compound; space group; functional; S-wave velocity of the polycrystalline material [km s⁻¹]; Debye temperature Θ_D from the average sound velocity [K]; measured
Sc7Ti; P-6m2; PET-OMAD-S (machine-learned potential); 3.047; 356.6; -
Ga5P4Sb; I-4; GGA-PBEsol; 3.225; 382.8; -
Na2S2Se2SiZn; C2; GGA-PBEsol; 2.013; 236.0; -
Pd2Al3Sn; Pn-3m; HSE; 2.506; 318.0; -
Sr2K3TlO4; Cm; r2SCAN+D3(BJ); 1.776; 214.3; -
As2BeMgP2Sn2; P1; PET-OMat-S (machine-learned potential); 2.802; 321.3; -
TiSnO4; I-4m2; GGA-PBEsol; 3.025; 435.9; -
C3Cd2N6Zn; C2/m; GGA-PBEsol; 2.408; 352.4; -
LaAl2In3Te6; Cm; GGA-PBEsol; 1.594; 171.4; -
FeTi; R-3m; r²SCAN; 4.107; 583.0; FeTi (CsCl type, Pm-3m): Debye temperature = 529 K (Mossbauer lattice temperature from 78-295 K slope, bare Fe atom mass assumed, 57Fe Mossbauer recoil-free fraction)
Al5Ga2Sb7; R3m; GGA-PBEsol; 2.538; 273.6; -
ordered La2TiMg0.5Zn0.5N; I4/mmm; GGA-PBEsol; 2.694; 318.7; -
Al3As2Cd3SbSe3; Cm; PET-MAD-S 1.6 (machine-learned potential); 2.299; 256.1; -
Al2AsSb; P3m1; GGA-PBEsol; 2.837; 317.8; -
CsHSe; Ama2; GGA-PBEsol; 1.144; 120.6; -
GdOSn; P4/nmm; HSE; 2.161; 260.3; -